DFT results

r²SCAN+rVV10 run on rhombohedral MnS (manganese sulfide) (No. 166) finished: ferromagnetic stabilization energy relative to the lowest competing magnetic order = -281 meV per magnetic atom
r²SCAN run on trigonal YMnNi₂As₂ (No. 164) finished: ferromagnetic stabilization energy relative to the lowest competing magnetic order = -11 meV per magnetic atom
r²SCAN+U run on Cu2Co3O5 (Pc) finished: ferromagnetic stabilization energy relative to the lowest competing magnetic order = -120 meV per magnetic atom
r²SCAN run on monoclinic NiTi₂NbN₅ (No. 12) finished: ferromagnetic stabilization energy relative to the lowest competing magnetic order = -21 meV per magnetic atom
r²SCAN run on orthorhombic Mn₃Te₄ (No. 65) finished: ferromagnetic stabilization energy relative to the lowest competing magnetic order = 31 meV per magnetic atom
r²SCAN+rVV10 run on tetragonal Fe₂NiPdAl₄ (No. 123) finished: ferromagnetic stabilization energy relative to the lowest competing magnetic order = -114 meV per magnetic atom
r²SCAN+U run on monoclinic AgMnFeO₄ (No. 13) finished: ferromagnetic stabilization energy relative to the lowest competing magnetic order = -24 meV per magnetic atom
r²SCAN run on CoZn (P21/m) finished: ferromagnetic stabilization energy relative to the lowest competing magnetic order = -38 meV per magnetic atom
r²SCAN+U+rVV10 run on orthorhombic MoBr₂F₂ (No. 64) finished: ferromagnetic stabilization energy relative to the lowest competing magnetic order = -10.2 meV per magnetic atom
r²SCAN+U run on monoclinic VOF (vanadium(III) oxyfluoride) (No. 10) finished: ferromagnetic stabilization energy relative to the lowest competing magnetic order = -56.3 meV per magnetic atom
r²SCAN+U+rVV10 run on monoclinic Sn₃VO₅ (No. 14) finished: ferromagnetic stabilization energy relative to the lowest competing magnetic order = -19 meV per magnetic atom
r²SCAN+U run on monoclinic V₂MoO₅ (No. 15) finished: ferromagnetic stabilization energy relative to the lowest competing magnetic order = 11.3 meV per magnetic atom